Si(100) 2×1 with both atoms of every dimer bearing one Cl, etch step (*Si)2SiCl2 → the surface without it + SiCl2(g) (SiCl2 leaving; once the site has reacted with 1 Cl2), A = 1.18 nm² per surface cell / r²SCAN+rVV10 (remark: this method missed its lab check on barriers; includes the strain of a crowded layer) / activation energy E_a 1.46 eV / reverse activation barrier relative to the adsorbed products 0.16 eV / overall barrier including desorption (largest rise from any state to a later one) 1.57 eV
amorphous SiO2 with 4.1 OH/nm², reaction O-H* + GeH4 → O-GeH3* + H2, slab cell with a surface area of 1.45 nm² / r²SCAN+rVV10 (remark: this method missed its lab check on barriers; one patch of a glass that a learned potential made; the adsorbed and transition states count from slightly different forms of the surface; the slab has a lower form) / surface reaction barrier starting from the adsorbed state 1.71 eV
β-Si3N4(0001) with 6.0 NH2 and 6.0 NH per nm², reaction N-H* + Mo(NtBu)2(NMe2)2 → N-Mo(NtBu)2(NMe2)* + HNMe2 (first ligand exchange), 1.50 nm² cell / RPBE//r²SCAN+rVV10 (remark: r2SCAN+rVV10 missed its lab check on barriers) / barrier height referenced to the adsorbed state 2.09 eV / TS energy vs. separated reactants 2.63 eV / E_a,rev (from adsorbed products) 0.57 eV
clean 2×1 surface of pseudomorphic Si0.5Ge0.5(001) with the Si in-plane lattice parameter (in-plane strain −2.0%), reaction AsH3(g) → AsH2* + H* (dissociative adsorption) at the two atoms of one dimer (bare Si and bare Si), lateral cell area of 2.36 nm² / HSE06-D3(BJ)//r²SCAN+rVV10 (remark: r2SCAN+rVV10 missed its lab check on barriers; one random arrangement of the alloy) / barrier height referenced to the adsorbed state 0.82 eV / TS energy vs. separated reactants -0.45 eV / reverse activation energy 2.05 eV
bare Mo(110) surface, reaction Ta(NtBu)(NMe2)3 → Ta(NtBu)(NMe2)2* + NMe2* (Ta(NtBu)(NMe2)3 = (tert-butylimido)tris(dimethylamido)tantalum), slab cell with a surface area of 1.12 nm² / optB88-vdW//r²SCAN+rVV10 (remark: r2SCAN+rVV10 missed its lab check on barriers) / surface reaction barrier starting from the adsorbed state 0.26 eV / apparent activation energy relative to the separated reactants -3.44 eV
bare TiN(100) surface, reaction SiMe3(NMe2) → C5H14NSi* + H* (by C-H scission, on the surface's metal atoms; SiMe3(NMe2) = (dimethylamino)trimethylsilane), slab cell with a surface area of 1.16 nm² / optB88-vdW//r²SCAN+rVV10 (remark: r2SCAN+rVV10 missed its lab check on barriers) / surface reaction barrier starting from the adsorbed state 1.56 eV / apparent activation energy relative to the separated reactants 0.41 eV
strained H/GaN(0001) (ε_∥ = +3.0%, H-covered away from the active site), reaction CH3* + H* → CH4(g) (recombinative desorption) at two neighbouring top atoms (Ga-CH3 and Ga-H), three-quarters of the surface atoms H-terminated, A = 1.11 nm² per cell / RPBE//r²SCAN+rVV10 (remark: r2SCAN+rVV10 missed its lab check on barriers) / reaction barrier 2.36 eV / E_a,rev (from adsorbed products) 0.88 eV